hafnon (HfSiO₄), complex formed by N substituting for O and N substituting for O, charge +1, spin 1/2, about C1 symmetry, nucleus: Si with 3 O at 1.62 Å and 1 N at 1.76 Å, 2.56 Å from the atom with the most spin by r2SCAN on HSE06 geometries (remark: a lower, rearranged state exists) => net spin on the atom (in its Voronoi cell) 0.026 electrons
monoclinic ZrO₂ [P2₁/c], complex formed by N substituting for O and Si substituting for Zr, charge +2, spin 1/2, on the O site with 3 Zr at a mean 2.09 Å, about C1 symmetry, nucleus: Zr with 7 O at 2.04 to 2.33 Å, 4.4 Å from the atom with the most spin by DD-PBE0 on HSE06 geometries (remark: the isotropic part is numerically unsure by about 3 MHz; the isotropic part lacks core polarization) => isotropic ⁹¹Zr hyperfine coupling a -3.93 MHz
NH₂- and NH-covered beta-phase Si₃N₄(101̄0) (4.5 and 4.5 per nm², respectively), C atom (bonded to 3 H and Al; C-Al 1.98 Å) of intact adsorbed AlMe3, surface coverage 0.76 nm⁻² by PBEsol ΔSCF on r2SCAN+rVV10 geometries (remark: not checked against measurements) => core-level C 1s binding-energy shift (relative to C bonded to 3 H and Al in gaseous AlMe3) -2.16 eV
cubic Mg₃CdTe₄ [P4̄3m], Ta substituting for Mg, ordered phase of the alloy by r2SCAN+rVV10 with HSE06 band edges (remark: such peaks were too low in GaN) => emission peak if radiative (electron capture at charge +2) 1.79 eV
pristine (0001) facet of h-La₂O₃, reaction LaCl3(CO)* + CO(g) → LaCl3(CO)2* at a top La atom (originally bonded to 6 O), 1.20 nm^2 surface supercell by HSE06-D3(BJ)//r2SCAN+rVV10 (remark: not checked against measurements; a state may be metastable; the last uptake includes an O atom's return to its site) => reaction energy of the ligand's uptake 0.18 eV
amorphous oxide of Ga and Zn in the atomic ratio 1:5, O atom (bonded to 1 Ga and 2 Zn; 3.77 Å from the defect) at an O vacancy holding one H (charge -1; as H on metal; the missing O was bonded to 1 Ga and 3 Zn; nearest metals Ga at 1.6 Å, Zn at 1.8 Å, Zn at 2.1 Å, Zn at 2.7 Å and Ga at 3.2 Å) by HSE06 on r2SCAN geometries (remark: such values missed their lab check; a learned potential made the glass; metals trap two of the electrons, and in HSE06 such forms are almost never as stable as charge +1) => quadrupole coupling C_Q of ¹⁷O 4.94 MHz
TiAlN2 [I41/amd], C migration by the interstitial mechanism, at rest C takes a site of N and pushes that atom out, in the fastest direction, within the (001) plane by RPBE + harmonic transition-state theory on rescaled r2SCAN geometries and vibrations (remark: not checked against measurements; most of the impurity would be trapped at vacancies, so a measured diffusivity would be lower) => log10 of the diffusivity in m²/s (100 °C) -31.5, log10 of the diffusivity in m²/s (400 °C) -20.5, log10 of the diffusivity in m²/s (800 °C) -15.4, activation energy of diffusion (Arrhenius slope at 400 °C) 1.83 eV, log10 of the diffusion prefactor D0 in m²/s (400 °C) -6.8
Ga₂O₃ (amorphous), Ga atom (bonded to 4 O at 1.81 to 1.90 Å), quenched structure 6, no defects by r2SCAN meta-GGA (remark: such values missed their lab check; a learned potential made the glass) => quadrupole coupling C_Q of ⁷¹Ga -22.0 MHz, field-gradient asymmetry η 0.34
amorphous InGaZnO_x (In/Ga/Zn molar ratio 2/1/3), O atom (bonded to 1 In, 1 Ga and 2 Zn at 1.85 to 2.26 Å), quenched structure 6, no defects by r2SCAN meta-GGA (remark: such values missed their lab check; a learned potential made the glass; the sign means little, as η is near 1) => quadrupole coupling C_Q of ¹⁷O 2.06 MHz, field-gradient asymmetry η 0.98
amorphous InGaZnO_x (In/Ga/Zn molar ratio 5/1/6), In atom (bonded to 5 O at 2.05 to 2.29 Å), quenched structure 6, no defects by HSE06 on r2SCAN geometries (remark: such values missed their lab check, which had only other elements; a learned potential made the glass; the sign means little, as η is near 1) => quadrupole coupling C_Q of ¹¹⁵In 294 MHz
(2×1)-reconstructed Si(100) surface with each dimer atom capped by a single F, etch step (*Si)2(*SiF)SiF + NF3(g) → (*Si)(*SiF)SiF2 + *Si(NF2) (NF3 breaking the Si-Si back bond), supercell cross-section 1.18 nm² by r2SCAN+rVV10 (remark: this method missed its lab check on barriers; a lower path may exist; other bonds change too) => activation barrier (from the adsorbed state) 0.50 eV, transition-state energy (relative to the separated reactants) 0.22 eV, reverse barrier 2.12 eV, overall barrier (largest rise from any state to a later one) 0.50 eV
antipolar Pbca-ZrO₂ with 9.38% of the host cations replaced by yttrium and 9.38% by vanadium, σ = 0, single SQS configuration, Zr₂₆Y₃V₃O₆₄ by DFT-LDA (remark: not checked against measurements) => shortest edge of the pseudocubic cell 4.971 Å, middle edge of the pseudocubic cell 5.025 Å, longest edge of the pseudocubic cell 5.195 Å
amorphous InGaZnO_x (In/Ga/Zn molar ratio 2/1/2), O atom (bonded to 2 In and 2 Zn; to 2 In and 1 Zn without the defect; 3.86 Å from the defect) at interstitial H (charge +1; as a hydroxyl; nearest metals In at 2.6 Å, In at 2.7 Å, Ga at 2.7 Å, In at 2.8 Å and In at 3.0 Å) by LAK on r2SCAN geometries (remark: such values missed their lab check; a learned potential made the glass) => quadrupole coupling C_Q of ¹⁷O 3.45 MHz
bare (0001) surface of α-Al₂O₃, C atom (bonded to O and S, and to O of the surface) of intact adsorbed COS, surface coverage 0.73 nm⁻² by r2SCAN+rVV10 => bond length C-O 1.24 Å, bond length C-S 1.72 Å, bond length C-O (to the surface) 1.37 Å, height above the adsorbate-free surface's top heavy atom 1.5 Å
hexagonal Zr [P6₃/mmc], vacancy-mediated Ge diffusion, on the Zr sublattice, in a pair with one Zr vacancy by RPBE on r2SCAN geometries (remark: not checked against measurements) => migration barrier (within the (001) plane) 0.94 eV, upper bound on the migration barrier (in all three dimensions) 1.05 eV, top of the highest hop in which the guest moves (above the lowest guest-vacancy pair) 0.94 eV, solute-vacancy binding energy (positive if they attract) 0.15 eV
hydrogen-terminated germanium (110) with one Ge-H bond per top-layer atom, etch step (*Ge)(*GeH)2GeCl + HCl(g) → (*GeH)2GeCl2 + *GeH (HCl breaking the Ge-Ge back bond), supercell cross-section 1.36 nm² by HSE06-D3(BJ)//r2SCAN+rVV10 with a ωB97M-V cluster correction (remark: not checked against measurements) => adsorption energy before reaction (negative if bound) -0.20 eV, reaction energy (from the separated reactants to the product) -0.07 eV
bixbyite In₂O₃, complex formed by Al substituting for In and Si substituting for In, ground-state structure at each charge state q by DD-r2SCAN (remark: not checked against measurements) => lowest principal value of the elastic dipole (positive if it expands the crystal) (charge +1, Fermi level at the valence band top) -26.5 eV, middle principal value of the elastic dipole (positive if it expands the crystal) (charge +1, Fermi level at the valence band top) -22.8 eV, highest principal value of the elastic dipole (positive if it expands the crystal) (charge +1, Fermi level at the valence band top) -12.2 eV
amorphous oxide of Ga and Zn in the atomic ratio 5:1, Ga atom (with a share of the trapped electrons; neighbours O at 1.84, 1.89 and 2.04 Å; H at 2.20 Å; nearest metal Ga at 2.39 Å; 1.92 Å from the defect) at an O vacancy holding one H (charge -1; as H on metal; the missing O was bonded to 3 Ga; nearest metals Ga at 1.9 Å, Ga at 2.0 Å, Ga at 2.5 Å, Ga at 2.9 Å and Zn at 3.0 Å) by LAK ΔSCF on r2SCAN geometries (remark: not checked against measurements; a learned potential made the glass; metals trap two of the electrons; includes a lasting rearrangement of the glass; without the cell's charged background, about 0.2 eV higher per unit of positive charge) => core-level Ga 2p binding-energy shift (relative to its element's mean in the defect-free film) -0.93 eV
bare InAs(110), etch step *InBr2 + Br2(g) → *InBr2-Br + Br (on 1 As), where Br is shared with In (Br2 splitting its Br-Br bond; once the site has reacted with 2 Br2), 1.57 nm² cell by rev-vdW-DF2//r2SCAN+rVV10 (remark: not checked against measurements) => reaction energy (from the separated reactants to the product) -2.73 eV
the gas-phase dissociative ionization e⁻ + MoO2H(iPr-amd) → MoO2H⁺ (rearranged) + iPr-amd + 2 e⁻, iPr-amd: N,N'-diisopropylacetamidinato by B2GP-PLYP-D3(BJ)//ωB97X-D3(BJ) (remark: not checked against measurements) => thermochemical threshold energy at 0 K 13.18 eV
CuAu-ordered GaAlAs₂ [P4̄m2], interstitial Fe atom, ordered phase of the alloy by r2SCAN with HSE06 band edges (remark: a lower state may be missing) => lowest stable charge 0.00 e
cubic GaAs, complex formed by Sn substituting for Ga and Zn substituting for Ga, charge 0, atom: Zn with 4 As at 2.43 to 2.45 Å, part of the defect by r2SCAN ΔSCF (remark: such values missed their lab check, which had only other elements; one k-point can split like atoms by about 0.3 eV) => core-level Zn 2p binding-energy shift (relative to Zn on Ga's site at charge -1) 0.28 eV, initial-state part of the Zn 2p shift (relative to Zn on Ga's site at charge -1) 0.30 eV, final-state (screening) part of the Zn 2p shift (relative to Zn on Ga's site at charge -1) -0.02 eV
reaction CH₃NC(CH₂)N* → CH₂CN* + CH₃N* on Al/Cu-terminated η2-CuAl(001) (axes b < c < a) by RPBE//rev-vdW-DF2 (remark: not checked against measurements) => reaction energy (each species adsorbed separately) 0.28 eV
bare Ir(111), Cl atom (bonded to 3 Ir of the surface) of the adsorbed product of the step WCl5 → WCl4* + Cl*, coverage 0.98 per nm² by RPBE ΔSCF on r2SCAN+rVV10 geometries (remark: its lab check passed, but had no case like this; the product may have lower forms) => core-level Cl 2p3/2 binding energy (from the Fermi level, calibrated to one measured line) 198.73 eV